compound & symmetry & system & theory & remark & result \\
\hline
the gas-phase reaction SiCl(CH3)3 + Si(NH2)(OSiH3)3 → Si(CH3)3(NH2) + SiCl(OSiH3)3 & - & second reactant: a molecular model of an amino group on oxide; surface modeled: silicon oxynitride & r²SCAN-D4//ωB97X-D3(BJ) & not checked against measurements & 298 K enthalpy of the transition structure for elementary step 1 of 2 on the singlet PES relative to infinitely separated reactants 78.3 kJ/mol \\
adsorbate-free CoSi2(111) cut to expose an intact Si-Co-Si sandwich layer & - & Cl atom (bonded to Ti, and to Si of the surface; one of 2 alike) of intact adsorbed TiCl4, at a coverage of 0.91/nm² & r²SCAN on r²SCAN+rVV10 geometries & at best metastable, as a reacted form is lower & ground-state Bader charge of Cl -0.68 e; atoms-in-molecules (AIM) charge on Cl with the core vacancy present and its charge counted -0.08 e; ΔN_Bader of the adsorbate (core-hole state minus ground state, overestimates charge transfer) 0.52 \\
monoclinic zirconium dioxide & - & Ta atom occupying a Zr lattice site & r2SCAN & - & closest tantalum–oxygen distance, charge state 0 2.00 Å; Ta displacement from the ideal lattice site, charge state 0 0.03 Å \\
Si–O bond cleavage in Si(OH)3-OGa(OH)2(H2O) (gallium silicate cluster model) by HF in aqueous solution & - & associative attack at 1 molar etchant, with 3 more water molecules included explicitly & PBE0-D3(BJ)/SMD//B3LYP-D4 & this method missed its lab check; the metal has fewer neighbors than in many solids, so may react far more easily than its film; the metal may hold too few waters; forms with a further bridge, which can be much lower, were left out & ΔG‡(25 °C, largest rise from reactants or any earlier minimum) 54.4 kJ/mol; base-10 logarithm of the per-bond Eyring rate in s⁻¹ at 25 °C and an etchant concentration of 1 mol L⁻¹ 3.3 \\
reaction Al(CH3)(Cp)* → Al(CH3)* + (Cp)* on Al/Ni-terminated NiAl(110) & - & - & r²SCAN+rVV10//rev-vdW-DF2 & the same calculation in rev-vdW-DF2 missed its lab check; the saddle is mainly another motion than the bond's breaking & transition-state energy relative to the adsorbed reactant 0.03 eV \\
a-InGaZnO4 & - & O atom (bonded to 1 In, 1 Ga and 2 Zn; 3.27 Å from the defect) at an O vacancy holding one H (charge -1; as H on metal; the missing O was bonded to 2 Ga and 2 Zn; nearest metals Zn at 2.0 Å, Ga at 2.0 Å, Zn at 2.0 Å, Ga at 2.4 Å and Zn at 3.3 Å) & LAK on r²SCAN geometries & such values missed their lab check; a learned potential made the glass; metals trap two of the electrons, and in HSE06 such forms are almost never as stable as charge +1 & nuclear quadrupole coupling constant C_Q of ¹⁷O 2.74 MHz \\
bare TiSi2 (001) substrate (C54 phase) & - & B atom (bonded to 4 H and B) of intact adsorbed B2H6, at a coverage of 0.64/nm² & r²SCAN on r²SCAN+rVV10 geometries & the thin slab distorts; the surface is metastable, as it has a lower form; at best metastable, as a reacted form is lower & ground-state Bader charge of B 1.80 e \\
pyrite-type PtBi2 & Pa-3 & r2SCAN structure & LAK + Boltzmann transport with a constant relaxation time & the same calculation in r2SCAN missed its lab check on Hall coefficients for a constant mean free path; without dispersion, so weakly bound layers or chains may lie too far apart; the mean Hall coefficient's sign depends on the scattering that is assumed & low-field ordinary Hall constant at 295 K (positive if hole-like) -5.40 ×10⁻¹⁰ m³/C \\
reaction 7 Al(CH3CH(CH2)CH3)3(g) + TiF4(g) → Al3Ti(s) + 4 Al(CH3CH(CH2)CH3)2F(g) + 13 CH3C(CH2)CH3(g) + 13/2 H2(g) & - & - & CCSD(T) with measured sublimation enthalpies and rev-vdW-DF2's formation energy of the solid & - & ΔrH(298 K) 5.94 eV \\
solid Nb2Cl10 & - & molecular crystal, space group P21/c, 2 formula units per primitive cell & rev-vdW-DF2 & - & average Nb–Cl bond length 2.387 Å; shortest intermolecular Cl···Cl distance 3.44 Å; shortest intermolecular niobium–chlorine contact distance 4.34 Å \\
gaseous MoF2⁻ & - & sextet, anion of: molybdenum difluoride & ωB97X-D3(BJ) & a ground state's spin is unsure & net atomic charge of molybdenum in the Hirshfeld scheme -0.02 e; Hirshfeld (stockholder) charge of each F atom -0.49 e; Hirshfeld spin density on Mo 4.77; Hirshfeld spin population ρ_spin of each F 0.12 \\
amorphous phase of In-Ga-Zn-O with 2:1:1 cation stoichiometry & - & Ga atom (bonded to 4 O; 3.49 Å from the defect) at an O vacancy holding two H (charge +2; as one H on metal and a hydroxyl; the missing O was bonded to 2 Ga and 1 Zn; nearest metals Ga at 1.8 Å, Ga at 1.9 Å, Zn at 2.1 Å, Ga at 2.5 Å and Ga at 3.7 Å) & r2SCAN & such values missed their lab check; a learned potential made the glass & ⁷¹Ga quadrupolar coupling constant C_Q -15.3 MHz; EFG asymmetry parameter η 0.76 \\
bare Si(100) slab with p(2×2) dimer buckling & - & C atom (in C4H13N2Si; bonded to 3 H and N; C-N 1.49 Å; one of 3 alike) of reacted SiH(NMe2)3 (split into C4H13N2Si (on Si) and C2H6N (on Si)), at a coverage of 0.85/nm² & PBEsol ΔSCF on r²SCAN+rVV10 geometries & its lab check passed, but had no case like this; other products may be lower & C 1s binding energy (referenced to the vacuum level of the adsorbate-free surface, calibrated to one measured line) 291.30 eV \\
hydrogenated amorphous silicon carbonitride (SiCN:H) with 39% H (modelled as Si36N22C28H54) & - & reaction Si-C + H2O → Si-OH + H-C of one molecule with one Si-C bond, at one 1.85 Å bond picked as typical, with the attacked Si bonded to 1 H, 1 N and 2 C, and the leaving C to 1 H and 3 Si at angles of 106°, 110° and 116° to the bond & r²SCAN on r²SCAN+rVV10 geometries & the same calculation in r2SCAN+rVV10 missed its lab check on reaction energies; the glass is a bond-switching model & reaction energy ΔE referenced to the isolated molecule and the bare glass, negative if favorable 0.62 eV \\
Ru(0001) with one hcp-bound O atom per four top-layer Ru atoms (2×2 periodicity) & - & surface Ru atom (bonded to 9 Ru, and to F of the adsorbate; 1.2 Å below the adsorbate-free surface's top heavy atom; one of 2 alike) beside reacted F2 (split into 2 × F (on Ru)), at a coverage of 0.99/nm² & PBEsol ΔSCF on r²SCAN+rVV10 geometries & its lab check passed, but had no case like this; other products may be lower & Ru 3d5/2 binding energy (referenced to the Fermi level, calibrated to one measured line) 280.08 eV; Ru 3d5/2 core-level shift with respect to the substrate line 0.09 eV \\
w-CoO(0001) with a bridging OH density of 5.7 × 10¹⁴ cm⁻² (Co native oxide model) & - & reaction Hf(NEtMe)4 → Hf(NEtMe)3* + NEtMe* (with further changes of bonds; Hf(NEtMe)4 = tetrakis(ethylmethylamido)hafnium), 10 Pa gas pressure, 1.40 nm² cell & transition-state theory on r²SCAN+rVV10 & this method missed its lab check on sticking probabilities; a higher saddle may lie on the way; includes a rearrangement of the surface; other bonds change too; the product can fall back, so it assumes a further step that takes 1 s; with estimated vibrations & lg(r_net / s⁻¹) per site, competing pathways excluded, T = 150 °C 3.2; lg(r_net / s⁻¹) per site, competing pathways excluded, T = 250 °C 3.6; lg(r_net / s⁻¹) per site, competing pathways excluded, T = 350 °C 2.4; lg(r_net / s⁻¹) per site, competing pathways excluded, T = 450 °C -0.5 \\
amorphous phase of In-Ga-Zn-O with 1:1:4 cation stoichiometry & - & O atom (bonded to 1 Ga and 3 Zn; 3.44 Å from the defect) at an O vacancy (charge 0; the missing O was bonded to 4 Zn; nearest metals Zn at 1.7 Å, Zn at 1.9 Å, Zn at 1.9 Å, Zn at 3.0 Å and In at 3.4 Å) & HSE06 on r²SCAN geometries & such values missed their lab check; a learned potential made the glass & nuclear quadrupole coupling constant C_Q of ¹⁷O 3.47 MHz \\
Q³ α-cristobalite SiO2(101) surface (4.9 SiOH nm⁻²) & - & band of the O-H stretch of OH bonded to Hf (the 2nd highest in wavenumber of 3 such; one mode per cell) at the reacting site before the step Hf-O-H* + ZrCl4 → Hf-O-ZrCl3* + HCl (earlier: HfCl4 binds at O-H and loses Cl as HCl, then H2O replaces the grafted group's Cl with OH, releasing HCl (three times)), 1.6 nm² per periodic cell & PBEsol & not checked against measurements; rough, from few k-points & in-plane IR intensity per cell (x + y) 140 km/mol \\
single N-for-O substitution in an amorphous oxide with cation composition In:Ga:Zn = 1:2:1 & - & O site, d(O–Ga) = 1.84, 1.93 Å, d(O–In) = 2.10 Å and d(O–Zn) = 2.30 Å in the defect-free cell & HSE06 & a learned potential made the glass; not checked against measurements, and a related check on crystals missed; one site in one model & (+1/-1) CTL above the VBM 1.61 eV \\
Al(CH3)2(a) + RhCl(CO)2(a) → Al(CH3)2Cl(a) + Rh(CO)2(a) on a Rh(111) surface & - & - & harmonic transition-state theory on r²SCAN+rVV10//rev-vdW-DF2 & the same calculation in rev-vdW-DF2 missed its lab check on barriers; the slab's lower magnetic state isn't used & log10 of the forward rate constant in s⁻¹ at 200 °C, per site at unit coverages 7.5; log10 of the forward rate constant in s⁻¹ at 300 °C, per site at unit coverages 8.5; log10 of the forward rate constant in s⁻¹ at 400 °C, per site at unit coverages 9.1; log10 of the reverse rate constant in s⁻¹ at 300 °C, per site at unit coverages 8.9 \\
short-circuited HfN(111)/wz-Al0.67Sc0.33N(0001)/HfN(111) heterostructure with each electrode terminated by its Hf plane & - & single-domain film of 8 cation layers, zigzag-chain ordering of the minority cation, abrupt interfaces, rocksalt HfN coherently strained to the film & PBEsol on r²SCAN+rVV10 geometries & not checked against measurements; a band edge is near the Fermi level in r2SCAN+rVV10, so carriers may spill into the film & out-of-plane electric field in the film (negative when opposite to the polarization) -2.3 MV/cm \\
YF3 (010) surface & - & reaction Y* + 3 F* + NH3(g) → Y vacancy + YF3(NH3)(g) at a top Y atom (originally bonded to 8 F), 1.66 nm² slab cell & rev-vdW-DF2//r²SCAN+rVV10 & not checked against measurements & overall reaction energy, normalised to the number of atoms removed 4.29 eV \\
sapphire (aluminum oxide) & - & H in an interstitial position, charge 0, spin 1/2, about S6 symmetry, nucleus: O with 4 Al at 1.86 to 1.98 Å and 1 H at 2.03 Å, 2.03 Å from the atom with the most spin, mean of 6 alike & HSE06 & this charge is never the stable one & isotropic part of the ¹⁷O hyperfine tensor -39.6 MHz; ¹⁷O dipolar hyperfine coupling T (A∥ = a_iso + 2T) -9.42 MHz; CQ(¹⁷O) 2.25 MHz; EFG asymmetry parameter η 0.52; Voronoi spin population of the atom 0.051 electrons; s-orbital spin population in the atom's PAW sphere 0.005 electrons \\
amorphous Si3N4 with 4.3 NH2 and 4.3 NH per nm² & - & reaction [C5H7O2]* + HfCp(OMe)3 → OMe* + [C5H7O2]Hf(C5H5)(OMe)2 (HfCp(OMe)3 = (cyclopentadienyl)trimethoxohafnium) at a full inhibitor layer of acetylacetone (enol) (bound by Hacac + NH2* → C5H7O2* + NH3; 3.4 per nm²), less one molecule per cell,, 1.16 nm² cell & rev-vdW-DF2//r²SCAN+rVV10 & not checked against measurements; an unconfirmed saddle; its edge-sharing tetrahedra may be unusually reactive; one patch of a glass that a learned potential made; the slab has a lower form & apparent activation energy relative to the separated reactants 2.05 eV; activation energy Ea referenced to the adsorbed state 2.73 eV \\
wurtzite zinc(II) oxide & - & Li atom occupying a Zn lattice site complexed with a Sn atom occupying a Zn lattice site, charge +1, atom: O with 1 Sn at 1.97 Å, 2 Zn at 1.98 Å and 1 Li at 2.07 Å, 2.0 Å from the defect & r²SCAN ΔSCF & such values missed their lab check & ΔEB(O 1s) relative to the perfect crystal 0.64 eV; initial-state O 1s binding-energy shift with respect to the pristine crystal 0.57 eV; ΔEB(O 1s) due to final-state effects (vs. the pristine host) 0.07 eV \\
gaseous ReMe4⁺ & - & triplet, cation of: tetramethylrhenium & PBE0-D3(BJ)//ωB97X-D3(BJ) & the singlet is spin-contaminated, so the true gap is probably about twice this & Eel(S = 0) − Eel(S = 1) 0.43 eV \\
amorphous SiBCN containing 8 atomic percent hydrogen (modeled as Si28B24N54C8H10) & - & reaction B-N + H2O → B-OH + H-N of one molecule with one B-N bond, one scissile bond of 1.45 Å picked for a low-energy TS, attacked B centre bearing 3 N, departing N bearing 1 H and 2 B at 104° and 118° to the scissile bond & PBE0-D3(BJ) on r²SCAN+rVV10 geometries & not checked against measurements; the glass is a bond-switching model; other bonds change too; this glass's gap and easiest reactions may be those of defects & encounter complex energy relative to the infinitely separated molecule and glass -1.20 eV \\
gaseous IrCl2⁺ & - & quintet, cation of: iridium dichloride & ωB97M-V//ωB97X-D3(BJ) & - & quintet-to-triplet electronic energy change 0.19 eV \\
wurtzite aluminum nitride & - & Ti atom occupying an Al lattice site & DD-RSH-CAM & this method missed its lab check on levels & zero-phonon line for hole capture in charge state 0 3.91 eV; Franck–Condon shift for hole capture at charge 0 0.90 eV; average phonon energy for hole capture in charge state 0 88 meV; Huang–Rhys factor (lower bound) for hole capture in the 0 charge state 10.2; classical hole capture barrier from the configuration coordinate diagram (initial charge 0) 2.53 eV; peak emission energy Eem for hole capture at charge 0 (if radiative) 3.01 eV \\
GaN:Y (41.7 cat%), layered hexagonal structure with the layers fixed flat & - & fully relaxed Ga28Y20N48 supercell, one special quasi-random structure & r²SCAN+rVV10 & not checked against measurements & a 3.618 Å; c-axis lattice parameter 4.799 Å \\
non-crystalline Ga-Zn oxide of metal composition Ga:Zn = 2:1 & - & H atom (neighbours Ga at 1.63 Å (which has 4 O), Zn at 1.66 Å (3 O); nearest O at 2.55 and 2.62 Å) at an O vacancy holding one H (charge 0; as H on metal; the missing O was bonded to 2 Ga and 1 Zn; nearest metals Zn at 1.8 Å, Ga at 1.8 Å, Ga at 2.4 Å, Ga at 3.0 Å and Ga at 3.3 Å) & LAK on r²SCAN geometries & a learned potential made the glass; this form is never the stable one in HSE06 & s-orbital spin population in the atom's PAW sphere 0.001 electrons \\
substitutional Ti on the Hf site in the TiN(111)/orthorhombic Hf0.5Zr0.5O2/TiN(111) stack with 5.6 extra O atoms per nm² & - & in orthorhombic Hf0.5Zr0.5O2, 3.0 Å from the outermost electrode plane at interface 1, site coordinated by 7 O, areal density 6.3×10¹³ cm⁻² & HSE06 & one site in one model; includes a false magnetism of the electrode; only its sign was checked against measurements & change in electron barrier height, ΔΦB,n (positive = higher EWF) 0.15 eV \\